Calculated properties

Q: What does HSE06 hybrid DFT give for As on P's site next to a vacancy of P in zinc-blende GaP (F-43m) (in the lowest form on its migration path) (remark: a rival form or path lies close; not checked against measurements)?
A: The trace of the relaxation volume tensor for q = -1, E<sub>F</sub> at the VBM is -16.3 Å^3 and the relaxation volume for q = -1, E<sub>F</sub> at the CBM is -13.1 Å^3.

Q: What does rev-vdW-DF2 give for the band of the antisymmetric deformation of CH3 bonded to Si (6 modes per cell) at the reacting site before the step O-SiMe3* + TiCl4 → O-TiCl3* + SiMe3Cl (earlier: SiMe3(NMe2) binds at O-H and loses NMe2 as HNMe2) on surface-hydroxylated α-Al<sub>2</sub>O<sub>3</sub>(0001) with bridge-bonded OH at an areal density of 15.3 nm⁻² (lateral cell size 1.4 nm²) (remark: not checked against measurements)?
A: The infrared intensity I<sub>⊥</sub> (per cell, field perpendicular to the surface plane) is 8.7 km/mol.

Q: What does r2SCAN ΔSCF on r2SCAN+rVV10 geometries give for a surface Ir atom (bonded to O and 9 Ir, and to Sn of the adsorbate; 1.2 Å below the adsorbate-free surface's top heavy atom; one of 3 alike) beside reacted SnCl4 (split into ClSn (on Ir) and 3 × Cl (on Ir)) on (111) surface of iridium with 25% of its fcc hollows occupied by oxygen in a 2×2 superstructure (adsorbate coverage of 0.98 per nm²) (remark: its lab check passed, but had no case like this; other products may be lower)?
A: The binding energy of the Ir 4f7/2 photoemission line (zero at the Fermi level, calibrated using one measured line) is 60.61 eV, the binding energy offset of the iridium 4f7/2 photoemission peak from the substrate's own peak is -0.20 eV, the Ir 4f7/2 XPS shift due to initial-state effects, measured from the substrate's own peak is -0.30 eV and the final-state component of the Ir 4f7/2 CLS (referenced to the substrate line) is 0.10 eV.

Q: What does RPBE on rescaled r2SCAN geometries give for a free-standing 0.44 nm thick (101) film of zirconium trialuminide (Al<sub>3</sub>Zr) (I4/mmm) (D0₂₃, 9 atomic layers, symmetric Al termination, cleaved 0.49 Å above the next Al plane) (remark: not checked against measurements; the relaxation wasn't fully converged)?
A: The formation energy per atom relative to the bulk compound at 0 K (chemical potential of excess atoms taken from aluminum metal) is 0.783 eV/atom and the 0 K surface excess energy per nominal area with a metallic Al reservoir for off-stoichiometric atoms is 1.56 J/m2.

Q: What does HSE06 on r2SCAN+rVV10 geometries give for polar orthorhombic Hf<sub>0.5</sub>Zr<sub>0.5</sub>O<sub>2</sub> (space group 29) with a cation-site Sn fraction of 6.25% ((111) film with ε<sub>xx</sub> = ε<sub>yy</sub> = +2% in the film plane, one Hf<sub>15</sub>Zr<sub>15</sub>Sn<sub>2</sub>O<sub>64</sub> SQS supercell, homogeneous reversal, former spacer layers carrying the polarization afterwards and former polar layers acting as spacers) (remark: not checked against measurements; may be too low, as this method's own top may lie elsewhere; another path to the same state is lower)?
A: The polarisation switching barrier is 13.5 meV per formula unit.

Task: estimate the r2SCAN+rVV10 result for a free-standing (001) film of 6 cation layers cut from polar orthorhombic (Pca21) ZrO2 (polar axis c, 1×2 cell, with 2 × (OH⁻ added on the positive face and H⁺ added on the negative face), doped with 1 Nb for Zr and 1 N for O per 53 Å² cell, dopants in the outermost cation layer at the polarization's negative face) (remark: not checked against measurements).
Answer: avg. effective CN of Nb 3.9, mean Nb–ligand bond length 1.883 angstrom, average Bader charge of Nb 2.70 e, mean number of cations bound to NH2 2, mean bond length of NH2 2.33 Å and mean Bader charge of NH2 -0.64 e

Task: estimate the HSE06 hybrid DFT result for a substitutional H on an O site in amorphous indium antimony oxide (In/Sb = 5/1) (average over sites) (remark: a learned potential made the glass; not checked against measurements).
Answer: insertion energy per H into the vacancy from H<sub>2</sub> gas, empty charge state 0, filled charge state +1, E<sub>F</sub> = CBM (negative means favourable) -0.33 eV and insertion energy per H into the vacancy from H<sub>2</sub> gas, empty charge state +2, filled charge state +1, E<sub>F</sub> = CBM (negative means favourable) 0.31 eV

Task: estimate the DD-PBE0 result for fluorine interstitial (F_i) in a-In-Ga-Zn-O with In:Ga:Zn = 1:2:1 (site where it relaxes to a fluoride ion in the -1 charge state, d(F–Ga) = 2.03 Å, d(F–In) = 2.32, 2.58 Å, E<sub>F</sub> = E<sub>C</sub>, μ_F = ½E(F<sub>2</sub>)) (remark: a learned potential made the glass; not checked against measurements; one site in one model).
Answer: formation energy at charge -1 -3.73 eV

Task: estimate the r2SCAN meta-GGA result for an O atom (bonded to 1 Ga and 2 Zn; 3.12 Å from the defect) at an O vacancy holding one H (charge +1; as H on metal; the missing O was bonded to 1 Ga and 3 Zn; nearest metals Zn at 1.7 Å, Zn at 2.1 Å, Ga at 2.7 Å, Zn at 2.7 Å and Ga at 3.5 Å) in amorphous 1:3:6 indium-gallium-zinc oxide (remark: not checked against measurements; a learned potential made the glass; without the cell's charged background, about 0.2 eV higher per unit of positive charge; with the core hole its sign may differ).
Answer: initial-state oxygen 1s core-electron binding energy minus its mean value in the film without defects -0.23 eV and initial-state O 1s core-level shift (CLS) from the same atom's binding energy in the pristine structure -0.29 eV

Task: estimate the HISS result for the complex formed by a Cu interstitial and La at the Hf position (Cu<sub>i</sub>–La<sub>Hf</sub>) in monoclinic hafnia (P2<sub>1</sub>/c) (spin magnetic moments of 0 and 1 μB in charge states 0 and -1, respectively, metastable in charge state 0) (remark: one charge is never the lowest (negative U); from an extrapolated curve; such values missed their lab check).
Answer: structural relaxation energy of the q = -1 state from the atomic positions of the q = 0 state 1.14 eV and Huang-Rhys parameter for charge state -1, from the relaxed geometry of charge state 0 32

Task: estimate the RPBE//rev-vdW-DF2 result for *CHCCHCHCC → *CCCHCHCC + *H over Rh(100).
Answer: activation barrier relative to the adsorbed reactant 0.84 eV

Task: estimate the DFT (PBEsol) result for the tetragonal (P42/nmc) phase of ZrO<sub>2</sub> doped with Nd on 6.25% of cation sites, with 1.56% of the O sites vacant for charge compensation (in-plane lattice fixed to the polar phase's (111) plane at -2% biaxial strain, most stable orientation of this phase, one Zr<sub>30</sub>Nd<sub>2</sub>O<sub>63</sub> special quasirandom structure) (remark: not checked against measurements).
Answer: min(a<sub>pc</sub>, b<sub>pc</sub>, c<sub>pc</sub>) 5.079 angstrom, intermediate axis length of the pseudocubic unit cell 5.109 angstrom and long-axis lattice parameter of the pseudocubic cell 5.163 angstrom

Q: What does transition-state theory on HSE06-D3(BJ)//r2SCAN+rVV10 with a CCSD(T) cluster correction give for the etch step (*Si)2(*SiH)Si• + SF4(g) → (*Si)2(*SiH)SiF + SF3(g) (the dangling bond taking F from SF4) on H-terminated Si(100)-(2×1) (one H per dimer atom) (periodic slab with a lateral area of 1.18 nm²) (remark: this method missed its lab check on barriers; semilocal DFT tends to lower or remove radicals' barriers)?
A: The log₁₀[r(1 Torr, 25 °C)/s⁻¹] for reaction from the gas phase (r per free site) is -4.2, the log₁₀[r(1 Torr, 250 °C)/s⁻¹] for reaction from the gas phase (r per free site) is -1.7, the log₁₀[r(1 Torr, 600 °C)/s⁻¹] for reaction from the gas phase (r per free site) is -0.1, the log₁₀ of the surface reaction rate constant k (s⁻¹) from the adsorbed state at 25 °C is 3.4, the log₁₀ of the surface reaction rate constant k (s⁻¹) from the adsorbed state at 250 °C is 7.6 and the log₁₀ of the surface reaction rate constant k (s⁻¹) from the adsorbed state at 600 °C is 9.9.

Task: estimate the r2SCAN on HSE06 geometries result for the complex formed by Si at the Ga position and Cd at the Ga position (Si<sub>Ga</sub>–Cd<sub>Ga</sub>) in alpha-gallium nitride (charge +1, spin 1/2, about C1 symmetry, nucleus: Si with 4 N at 1.74 to 1.80 Å, part of the defect, 3.92 Å from the atom with the most spin) (remark: the isotropic part lacks core polarization).
Answer: ²⁹Si a<sub>iso</sub> 1.45 MHz and b(²⁹Si) (A∥ = a + 2b) -0.13 MHz

Task: estimate the RPBE on r2SCAN+rVV10 geometries result for (0001)-oriented wurtzite-type Al<sub>0.75</sub>Y<sub>0.25</sub>N between Co(0001) electrodes at zero bias (ordered-alloy slab of 8 cation planes, minority cations forming zigzag chains, hcp Co strained to be commensurate with the slab, abrupt single-domain approximation) (remark: the same calculation in HSE06 missed its lab check).
Answer: E<sub>C</sub> − E<sub>F</sub> at the interface that the polarisation points away from 1.16 eV, electron Schottky barrier height with polarization pointing toward the interface 1.42 eV, hole barrier height for polarization directed away from the interface 1.69 eV and p-type SBH (polarization into the interface) 1.43 eV

Task: estimate the r2SCAN meta-GGA result for an O atom (bonded to 1 In and 2 Zn; to 2 In and 2 Zn without the defect; 2.26 Å from the defect) at an O vacancy (charge +2; the missing O was bonded to 1 Ga and 3 Zn; nearest metals Zn at 1.7 Å, Zn at 2.4 Å, Ga at 2.4 Å, Zn at 3.0 Å and Ga at 3.3 Å) in amorphous In-Ga-Zn oxide (In:Ga:Zn = 1:1:2) (remark: such values missed their lab check; a learned potential made the glass; includes a lasting rearrangement of the glass).
Answer: ¹⁷O quadrupolar coupling constant C_Q 3.04 MHz and asymmetry parameter of the nuclear quadrupole interaction 0.54